Simulation summary

gas-phase oxidative addition of H2O to Ru(CO)3 to form RuH(OH)(CO)3
functional: transition-state theory with Eckart tunneling on CCSD(T)//ωB97X-D3(BJ)
remark: the same calculation in ωB97M-V missed its lab check on rates; overstated, as the saddle lies below the reactants; may be far slower at low pressure; its basis overbinds saddles with such heavy atoms, so the barrier is probably too low
log10 of the high-pressure-limit rate constant (cm³ molecule⁻¹ s⁻¹) at 100 °C: -12.5
log10 of the high-pressure-limit rate constant (cm³ molecule⁻¹ s⁻¹) at 200 °C: -12.7
log10 of the high-pressure-limit rate constant (cm³ molecule⁻¹ s⁻¹) at 300 °C: -12.8
log10 of the high-pressure-limit rate constant (cm³ molecule⁻¹ s⁻¹) at 400 °C: -12.8

gas-phase reaction Hf(CH3)2Cp2 + SiH3NHSiH3 → Hf(N(SiH3)2)(CH3)2Cp + CpH, second reactant: a molecular model of an imide bridge; surface modeled: silicon nitride
functional: transition-state theory with Eckart tunneling on PBE0-D3(BJ)//ωB97X-D3(BJ)
remark: not checked against measurements
log10 of the high-pressure-limit rate constant (cm³ molecule⁻¹ s⁻¹) at 100 °C: -32.6
log10 of the high-pressure-limit rate constant (cm³ molecule⁻¹ s⁻¹) at 200 °C: -29.2
log10 of the high-pressure-limit rate constant (cm³ molecule⁻¹ s⁻¹) at 300 °C: -26.9
log10 of the high-pressure-limit rate constant (cm³ molecule⁻¹ s⁻¹) at 400 °C: -25.3

gas-phase oxidative addition of CH4 to RhCl(PF3) to form RhH(CH3)Cl(PF3)
functional: transition-state theory with Eckart tunneling on CCSD(T)//ωB97X-D3(BJ)
remark: the same calculation in ωB97M-V missed its lab check on rates; needs a change of spin, so may be far slower; may be far slower at low pressure; its basis overbinds saddles with such heavy atoms, so the barrier is probably too low
log10 of the high-pressure-limit rate constant (cm³ molecule⁻¹ s⁻¹) for the singlet pathway at 100 °C: -10.8
log10 of the high-pressure-limit rate constant (cm³ molecule⁻¹ s⁻¹) for the singlet pathway at 200 °C: -11.3
log10 of the high-pressure-limit rate constant (cm³ molecule⁻¹ s⁻¹) for the singlet pathway at 300 °C: -11.5
log10 of the high-pressure-limit rate constant (cm³ molecule⁻¹ s⁻¹) for the singlet pathway at 400 °C: -11.6

gas-phase protolysis Pt(MeCp)(CH3)3 + HCl → Pt(MeCp)(CH3)2Cl + CH4
functional: transition-state theory with Eckart tunneling on r²SCAN-D4//ωB97X-D3(BJ)
remark: the same calculation in ωB97M-V missed its lab check on rates
log10 of the high-pressure-limit rate constant (cm³ molecule⁻¹ s⁻¹) at 100 °C: -28.2
log10 of the high-pressure-limit rate constant (cm³ molecule⁻¹ s⁻¹) at 200 °C: -25.1
log10 of the high-pressure-limit rate constant (cm³ molecule⁻¹ s⁻¹) at 300 °C: -23.1
log10 of the high-pressure-limit rate constant (cm³ molecule⁻¹ s⁻¹) at 400 °C: -21.7

gas-phase protolysis Rh(acac)3 + HI → Rh(acac)2I + Hacac, Hacac: acetylacetone (enol), acac: acetylacetonate
functional: transition-state theory with Eckart tunneling on PW6B95-D3(BJ)//ωB97X-D3(BJ)
remark: the same calculation in ωB97M-V missed its lab check on rates
log10 of the high-pressure-limit rate constant (cm³ molecule⁻¹ s⁻¹) at 100 °C: -23.5
log10 of the high-pressure-limit rate constant (cm³ molecule⁻¹ s⁻¹) at 200 °C: -21.4
log10 of the high-pressure-limit rate constant (cm³ molecule⁻¹ s⁻¹) at 300 °C: -19.9
log10 of the high-pressure-limit rate constant (cm³ molecule⁻¹ s⁻¹) at 400 °C: -18.9

gas-phase protolysis Ru(CH3)Cp(CO)2 + N2H4 → Ru(NH2NH)Cp(CO)2 + CH4
functional: transition-state theory with Eckart tunneling on r²SCAN-D4//ωB97X-D3(BJ)
remark: the same calculation in ωB97M-V missed its lab check on rates
log10 of the high-pressure-limit rate constant (cm³ molecule⁻¹ s⁻¹) at 100 °C: -34.7
log10 of the high-pressure-limit rate constant (cm³ molecule⁻¹ s⁻¹) at 200 °C: -30.7
log10 of the high-pressure-limit rate constant (cm³ molecule⁻¹ s⁻¹) at 300 °C: -27.9
log10 of the high-pressure-limit rate constant (cm³ molecule⁻¹ s⁻¹) at 400 °C: -25.9

the gas-phase oxidative addition CoCp(CO) + CH3CH2I → Co(C2H5)CpI(CO)
functional: transition-state theory with Eckart tunneling on PW6B95-D3(BJ)//ωB97X-D3(BJ)
remark: the same calculation in ωB97M-V missed its lab check on rates; needs a change of spin, so may be far slower; may be far slower at low pressure; backside and radical paths weren't searched
log10 of the triplet-channel high-pressure limiting rate coefficient in cm³ molecule⁻¹ s⁻¹ at 100 °C: -22.1
log10 of the triplet-channel high-pressure limiting rate coefficient in cm³ molecule⁻¹ s⁻¹ at 200 °C: -20.5
log10 of the triplet-channel high-pressure limiting rate coefficient in cm³ molecule⁻¹ s⁻¹ at 300 °C: -19.5
log10 of the triplet-channel high-pressure limiting rate coefficient in cm³ molecule⁻¹ s⁻¹ at 400 °C: -18.7

gas-phase silylation Co(acac)2 + SiH4 → Co(SiH3)(acac) + Hacac, Hacac: acetylacetone (enol), acac: acetylacetonate
functional: transition-state theory with Eckart tunneling on r²SCAN-D4//ωB97X-D3(BJ)
remark: not checked against measurements
log10 of the high-pressure-limit rate constant (cm³ molecule⁻¹ s⁻¹) at 100 °C: -30.8
log10 of the high-pressure-limit rate constant (cm³ molecule⁻¹ s⁻¹) at 200 °C: -26.8
log10 of the high-pressure-limit rate constant (cm³ molecule⁻¹ s⁻¹) at 300 °C: -24.2
log10 of the high-pressure-limit rate constant (cm³ molecule⁻¹ s⁻¹) at 400 °C: -22.4

the gas-phase abstraction Ru(acac)2(CO)2 + H → Ru(CH3C(O)CHC(CH2)O)(acac)(CO)2 + H2, acac: acetylacetonate
functional: transition-state theory with Eckart tunneling on PW6B95-D3(BJ)//ωB97X-D3(BJ)
remark: not checked against measurements
log10 of the high-pressure-limit rate constant (cm³ molecule⁻¹ s⁻¹) at 100 °C: -13.4
log10 of the high-pressure-limit rate constant (cm³ molecule⁻¹ s⁻¹) at 200 °C: -12.9
log10 of the high-pressure-limit rate constant (cm³ molecule⁻¹ s⁻¹) at 300 °C: -12.5
log10 of the high-pressure-limit rate constant (cm³ molecule⁻¹ s⁻¹) at 400 °C: -12.2

gas-phase oxidative addition of HI to Pt(CH2CHCH2)2 to form PtH(CH2CHCH2)2I
functional: transition-state theory with Eckart tunneling on CCSD(T)//ωB97X-D3(BJ)
remark: the same calculation in ωB97M-V missed its lab check on rates; may be far slower at low pressure; its basis overbinds saddles with such heavy atoms, so the barrier is probably too low
log10 of the high-pressure-limit rate constant (cm³ molecule⁻¹ s⁻¹) at 100 °C: -15.9
log10 of the high-pressure-limit rate constant (cm³ molecule⁻¹ s⁻¹) at 200 °C: -15.3
log10 of the high-pressure-limit rate constant (cm³ molecule⁻¹ s⁻¹) at 300 °C: -14.9
log10 of the high-pressure-limit rate constant (cm³ molecule⁻¹ s⁻¹) at 400 °C: -14.7

exchange reaction MoO2Cl2(g) + SiH(CH3)3(g) → MoH(O)2Cl(g) + SiCl(CH3)3(g)
functional: transition-state theory with Eckart tunneling on PW6B95-D3(BJ)//ωB97X-D3(BJ)
remark: not checked against measurements
log10 of the high-pressure-limit rate constant (cm³ molecule⁻¹ s⁻¹) at 100 °C: -25.5
log10 of the high-pressure-limit rate constant (cm³ molecule⁻¹ s⁻¹) at 200 °C: -23.3
log10 of the high-pressure-limit rate constant (cm³ molecule⁻¹ s⁻¹) at 300 °C: -21.8
log10 of the high-pressure-limit rate constant (cm³ molecule⁻¹ s⁻¹) at 400 °C: -20.7

the gas-phase reaction HCl + SiF(OSiH3)3 → HF + SiCl(OSiH3)3, second reactant: a molecular model of a fluoride; surface modeled: silica
functional: transition-state theory with Eckart tunneling on ωB97M-V//ωB97X-D3(BJ)
remark: not checked against measurements
log10 of the high-pressure-limit rate constant (cm³ molecule⁻¹ s⁻¹) at 100 °C: -36.4
log10 of the high-pressure-limit rate constant (cm³ molecule⁻¹ s⁻¹) at 200 °C: -31.6
log10 of the high-pressure-limit rate constant (cm³ molecule⁻¹ s⁻¹) at 300 °C: -28.4
log10 of the high-pressure-limit rate constant (cm³ molecule⁻¹ s⁻¹) at 400 °C: -26.1

gas-phase reaction SiH2I2 + HCl → SiH2ClI + HI
functional: transition-state theory with Eckart tunneling on ωB97M-V//ωB97X-D3(BJ)
remark: this method missed its lab check on rates
log10 of the high-pressure-limit rate constant (cm³ molecule⁻¹ s⁻¹) at 100 °C: -33.1
log10 of the high-pressure-limit rate constant (cm³ molecule⁻¹ s⁻¹) at 200 °C: -28.8
log10 of the high-pressure-limit rate constant (cm³ molecule⁻¹ s⁻¹) at 300 °C: -25.9
log10 of the high-pressure-limit rate constant (cm³ molecule⁻¹ s⁻¹) at 400 °C: -23.9

gas-phase reaction WF6 + HOSiH2OSiH2OH → W(OSiH2OSiH2OH)F5 + HF, path: proton relay through the neighboring OH; second reactant: a molecular model of a pair of neighbouring silanols; surface modeled: silica
functional: transition-state theory with Eckart tunneling on r²SCAN-D4//ωB97X-D3(BJ)
remark: not checked against measurements; the direct proton transfer may be lower
log10 of the high-pressure-limit rate constant (cm³ molecule⁻¹ s⁻¹) at 100 °C: -22.9
log10 of the high-pressure-limit rate constant (cm³ molecule⁻¹ s⁻¹) at 200 °C: -21.6
log10 of the high-pressure-limit rate constant (cm³ molecule⁻¹ s⁻¹) at 300 °C: -20.8
log10 of the high-pressure-limit rate constant (cm³ molecule⁻¹ s⁻¹) at 400 °C: -20.2

the gas-phase abstraction Ir(EtCp)(chd) + H → Ir(cyclo[CH2CHCHCHCHCH])(EtCp) + H2, chd: 1,3-cyclohexadiene
functional: transition-state theory with Eckart tunneling on ωB97M-V//ωB97X-D3(BJ)
remark: not checked against measurements
log10 of the high-pressure-limit rate constant (cm³ molecule⁻¹ s⁻¹) at 100 °C: -13.4
log10 of the high-pressure-limit rate constant (cm³ molecule⁻¹ s⁻¹) at 200 °C: -12.9
log10 of the high-pressure-limit rate constant (cm³ molecule⁻¹ s⁻¹) at 300 °C: -12.5
log10 of the high-pressure-limit rate constant (cm³ molecule⁻¹ s⁻¹) at 400 °C: -12.2

the gas-phase reaction Si(CH3)2(N(CH3)2)2 + SiH(OSiH3)3 → SiH(CH3)2(N(CH3)2) + Si(OSiH3)3(N(CH3)2), second reactant: a molecular model of a hydride; surface modeled: silica
functional: transition-state theory with Eckart tunneling on r²SCAN-D4//ωB97X-D3(BJ)
remark: not checked against measurements
log10 of the high-pressure-limit rate constant (cm³ molecule⁻¹ s⁻¹) at 100 °C: -31.1
log10 of the high-pressure-limit rate constant (cm³ molecule⁻¹ s⁻¹) at 200 °C: -28.2
log10 of the high-pressure-limit rate constant (cm³ molecule⁻¹ s⁻¹) at 300 °C: -26.3
log10 of the high-pressure-limit rate constant (cm³ molecule⁻¹ s⁻¹) at 400 °C: -24.9

gas-phase reaction HfCl4 + HOSiH2OSiH2OH → Hf(OSiH2OSiH2OH)Cl3 + HCl, path: direct proton transfer from the second OH; second reactant: a molecular model of a pair of neighbouring silanols; surface modeled: silica
functional: transition-state theory with Eckart tunneling on PBE0-D3(BJ)//ωB97X-D3(BJ)
remark: not checked against measurements; overstated, as the saddle lies below the reactants
log10 of the high-pressure-limit rate constant (cm³ molecule⁻¹ s⁻¹) at 100 °C: -9.6
log10 of the high-pressure-limit rate constant (cm³ molecule⁻¹ s⁻¹) at 200 °C: -10.1
log10 of the high-pressure-limit rate constant (cm³ molecule⁻¹ s⁻¹) at 300 °C: -11.0
log10 of the high-pressure-limit rate constant (cm³ molecule⁻¹ s⁻¹) at 400 °C: -11.7

gas-phase ligand exchange WH2Cp2 + Al(CH3)3 → WH2(CH3)Cp + Al(CH3)2Cp
functional: transition-state theory with Eckart tunneling on ωB97M-V//ωB97X-D3(BJ)
remark: not checked against measurements; part of the path wasn't followed, so the barrier may be higher
log10 of the high-pressure-limit rate constant (cm³ molecule⁻¹ s⁻¹) at 100 °C: -38.4
log10 of the high-pressure-limit rate constant (cm³ molecule⁻¹ s⁻¹) at 200 °C: -32.7
log10 of the high-pressure-limit rate constant (cm³ molecule⁻¹ s⁻¹) at 300 °C: -29.8
log10 of the high-pressure-limit rate constant (cm³ molecule⁻¹ s⁻¹) at 400 °C: -27.7

gas-phase protolysis Si(CH3)3(N(CH3)2) + CH3OH → Si(CH3)3(OCH3) + HN(CH3)2
functional: transition-state theory with Eckart tunneling on PW6B95-D3(BJ)//ωB97X-D3(BJ)
remark: the same calculation in ωB97M-V missed its lab check on rates
log10 of the high-pressure-limit rate constant (cm³ molecule⁻¹ s⁻¹) at 100 °C: -26.0
log10 of the high-pressure-limit rate constant (cm³ molecule⁻¹ s⁻¹) at 200 °C: -23.7
log10 of the high-pressure-limit rate constant (cm³ molecule⁻¹ s⁻¹) at 300 °C: -22.1
log10 of the high-pressure-limit rate constant (cm³ molecule⁻¹ s⁻¹) at 400 °C: -21.0

the gas-phase protolysis MoF6 + HCl → MoClF5 + HF
functional: transition-state theory with Eckart tunneling on PW6B95-D3(BJ)//ωB97X-D3(BJ)
remark: the same calculation in ωB97M-V missed its lab check on rates; part of the path wasn't followed, so the barrier may be higher
log10 of the high-pressure-limit rate constant (cm³ molecule⁻¹ s⁻¹) at 100 °C: -25.6
log10 of the high-pressure-limit rate constant (cm³ molecule⁻¹ s⁻¹) at 200 °C: -22.8
log10 of the high-pressure-limit rate constant (cm³ molecule⁻¹ s⁻¹) at 300 °C: -21.0
log10 of the high-pressure-limit rate constant (cm³ molecule⁻¹ s⁻¹) at 400 °C: -19.7

gas-phase reaction NH3 + Si(OCH3)(OSiH3)3 → CH3OH + Si(NH2)(OSiH3)3, second reactant: a molecular model of a methoxy group; surface modeled: silica
functional: transition-state theory with Eckart tunneling on r²SCAN-D4//ωB97X-D3(BJ)
remark: not checked against measurements
log10 of the high-pressure-limit rate constant (cm³ molecule⁻¹ s⁻¹) at 100 °C: -33.4
log10 of the high-pressure-limit rate constant (cm³ molecule⁻¹ s⁻¹) at 200 °C: -29.5
log10 of the high-pressure-limit rate constant (cm³ molecule⁻¹ s⁻¹) at 300 °C: -26.9
log10 of the high-pressure-limit rate constant (cm³ molecule⁻¹ s⁻¹) at 400 °C: -25.1

the gas-phase reaction HfCl4 + SiF(OH)(OSiH3)2 → Hf(OSiF(OSiH3)2)Cl3 + HCl, second reactant: a molecular model of a silanol beside a fluoride; surface modeled: silica
functional: transition-state theory with Eckart tunneling on PBE0-D3(BJ)//ωB97X-D3(BJ)
remark: not checked against measurements; another of the model's groups binds in the highest saddle, which may lie too low; overstated, as the saddle lies below the reactants
log10 of the high-pressure-limit rate constant (cm³ molecule⁻¹ s⁻¹) at 100 °C: -15.7
log10 of the high-pressure-limit rate constant (cm³ molecule⁻¹ s⁻¹) at 200 °C: -15.9
log10 of the high-pressure-limit rate constant (cm³ molecule⁻¹ s⁻¹) at 300 °C: -15.9
log10 of the high-pressure-limit rate constant (cm³ molecule⁻¹ s⁻¹) at 400 °C: -15.9

the gas-phase oxidative addition IrH(CO)3 + H2O → IrH2(OH)(CO)3
functional: transition-state theory with Eckart tunneling on ωB97M-V//ωB97X-D3(BJ)
remark: this method missed its lab check on rates; may be far slower at low pressure
log10 of the high-pressure-limit rate constant (cm³ molecule⁻¹ s⁻¹) at 100 °C: -32.0
log10 of the high-pressure-limit rate constant (cm³ molecule⁻¹ s⁻¹) at 200 °C: -28.2
log10 of the high-pressure-limit rate constant (cm³ molecule⁻¹ s⁻¹) at 300 °C: -25.6
log10 of the high-pressure-limit rate constant (cm³ molecule⁻¹ s⁻¹) at 400 °C: -23.7

the gas-phase reaction WF6 + cyclo[CH2SiH2CH2SiH2] → W(CH2SiH2CH2SiH2F)F5, second reactant: a molecular model of a carbosilane ring of two Si; surface modeled: a low-k organosilicate
functional: transition-state theory with Eckart tunneling on r²SCAN-D4//ωB97X-D3(BJ)
remark: not checked against measurements
log10 of the high-pressure-limit rate constant (cm³ molecule⁻¹ s⁻¹) at 100 °C: -35.7
log10 of the high-pressure-limit rate constant (cm³ molecule⁻¹ s⁻¹) at 200 °C: -31.3
log10 of the high-pressure-limit rate constant (cm³ molecule⁻¹ s⁻¹) at 300 °C: -28.5
log10 of the high-pressure-limit rate constant (cm³ molecule⁻¹ s⁻¹) at 400 °C: -26.4

vapor-phase exchange reaction of Si(CH3)3(N(CH3)2) with AlH3 producing SiH(CH3)2(N(CH3)2) and AlH2(CH3)
functional: transition-state theory with Eckart tunneling on ωB97M-V//ωB97X-D3(BJ)
remark: not checked against measurements
log10 of the high-pressure-limit rate constant (cm³ molecule⁻¹ s⁻¹) at 100 °C: -25.8
log10 of the high-pressure-limit rate constant (cm³ molecule⁻¹ s⁻¹) at 200 °C: -23.6
log10 of the high-pressure-limit rate constant (cm³ molecule⁻¹ s⁻¹) at 300 °C: -22.1
log10 of the high-pressure-limit rate constant (cm³ molecule⁻¹ s⁻¹) at 400 °C: -21.1

gas-phase ligand exchange Ru(C2H5)Cp(CO)2 + SiH2Cl2 → RuCpCl(CO)2 + SiH2ClCH2CH3
functional: transition-state theory with Eckart tunneling on PBE0-D3(BJ)//ωB97X-D3(BJ)
remark: not checked against measurements; part of the path wasn't followed, so the barrier may be higher
log10 of the high-pressure-limit rate constant (cm³ molecule⁻¹ s⁻¹) at 100 °C: -33.5
log10 of the high-pressure-limit rate constant (cm³ molecule⁻¹ s⁻¹) at 200 °C: -29.6
log10 of the high-pressure-limit rate constant (cm³ molecule⁻¹ s⁻¹) at 300 °C: -27.1
log10 of the high-pressure-limit rate constant (cm³ molecule⁻¹ s⁻¹) at 400 °C: -25.3

gas-phase protolysis Ir(acac)(CO)2 + HCl → IrCl(CO)2 + Hacac, Hacac: acetylacetone (enol), acac: acetylacetonate
functional: transition-state theory with Eckart tunneling on PBE0-D3(BJ)//ωB97X-D3(BJ)
remark: the same calculation in ωB97M-V missed its lab check on rates
log10 of the high-pressure-limit rate constant (cm³ molecule⁻¹ s⁻¹) at 100 °C: -22.4
log10 of the high-pressure-limit rate constant (cm³ molecule⁻¹ s⁻¹) at 200 °C: -20.5
log10 of the high-pressure-limit rate constant (cm³ molecule⁻¹ s⁻¹) at 300 °C: -19.1
log10 of the high-pressure-limit rate constant (cm³ molecule⁻¹ s⁻¹) at 400 °C: -18.2

the gas-phase abstraction AlH(CH3)2 + H → Al(CH3)2 + H2
functional: transition-state theory with Eckart tunneling on CCSD(T)//ωB97X-D3(BJ)
remark: this method's rates of abstraction were about tenfold off measurements; in ωB97M-V at 300 °C it's limited by collisions, so only an upper bound; overstated, as the saddle lies below the reactants
log10 of the high-pressure-limit rate constant (cm³ molecule⁻¹ s⁻¹) at 100 °C: -8.7
log10 of the high-pressure-limit rate constant (cm³ molecule⁻¹ s⁻¹) at 200 °C: -8.7
log10 of the high-pressure-limit rate constant (cm³ molecule⁻¹ s⁻¹) at 300 °C: -8.9
log10 of the high-pressure-limit rate constant (cm³ molecule⁻¹ s⁻¹) at 400 °C: -9.1

gas-phase oxidative addition of NH3 to RhCl(PF3) to form RhH(NH2)Cl(PF3)
functional: transition-state theory with Eckart tunneling on r²SCAN-D4//ωB97X-D3(BJ)
remark: the same calculation in ωB97M-V missed its lab check on rates; needs a change of spin, so may be far slower; may be far slower at low pressure
log10 of the high-pressure-limit rate constant (cm³ molecule⁻¹ s⁻¹) for the singlet pathway at 100 °C: -10.2
log10 of the high-pressure-limit rate constant (cm³ molecule⁻¹ s⁻¹) for the singlet pathway at 200 °C: -10.9
log10 of the high-pressure-limit rate constant (cm³ molecule⁻¹ s⁻¹) for the singlet pathway at 300 °C: -11.3
log10 of the high-pressure-limit rate constant (cm³ molecule⁻¹ s⁻¹) for the singlet pathway at 400 °C: -11.5

gas-phase reaction Al(CH3CH(CH3)O)(CH3)2 + SiH3NHSiH3 → Al(N(SiH3)2)(CH3)2 + CH3CH(CH3)OH, second reactant: a molecular model of an imide bridge; surface modeled: silicon nitride
functional: transition-state theory with Eckart tunneling on ωB97M-V//ωB97X-D3(BJ)
remark: not checked against measurements; overstated, as the saddle lies below the reactants
log10 of the high-pressure-limit rate constant (cm³ molecule⁻¹ s⁻¹) at 100 °C: -14.5
log10 of the high-pressure-limit rate constant (cm³ molecule⁻¹ s⁻¹) at 200 °C: -14.2
log10 of the high-pressure-limit rate constant (cm³ molecule⁻¹ s⁻¹) at 300 °C: -14.5
log10 of the high-pressure-limit rate constant (cm³ molecule⁻¹ s⁻¹) at 400 °C: -14.7

the gas-phase reaction HF + cyclo[OSiH2OSiH2OSiH2OSiH2] → HOSiH2OSiH2OSiH2OSiH2F, second reactant: a molecular model of a siloxane ring of four Si; surface modeled: silica
functional: transition-state theory with Eckart tunneling on r²SCAN-D4//ωB97X-D3(BJ)
remark: not checked against measurements
log10 of the high-pressure-limit rate constant (cm³ molecule⁻¹ s⁻¹) at 100 °C: -21.7
log10 of the high-pressure-limit rate constant (cm³ molecule⁻¹ s⁻¹) at 200 °C: -19.9
log10 of the high-pressure-limit rate constant (cm³ molecule⁻¹ s⁻¹) at 300 °C: -18.6
log10 of the high-pressure-limit rate constant (cm³ molecule⁻¹ s⁻¹) at 400 °C: -17.7

gas-phase addition of SiH2Cl2 to WO2Cl2 to form WO(SiH2ClO)Cl3
functional: transition-state theory with Eckart tunneling on PW6B95-D3(BJ)//ωB97X-D3(BJ)
remark: not checked against measurements; may be far slower at low pressure
log10 of the high-pressure-limit rate constant (cm³ molecule⁻¹ s⁻¹) at 100 °C: -20.9
log10 of the high-pressure-limit rate constant (cm³ molecule⁻¹ s⁻¹) at 200 °C: -19.8
log10 of the high-pressure-limit rate constant (cm³ molecule⁻¹ s⁻¹) at 300 °C: -19.0
log10 of the high-pressure-limit rate constant (cm³ molecule⁻¹ s⁻¹) at 400 °C: -18.4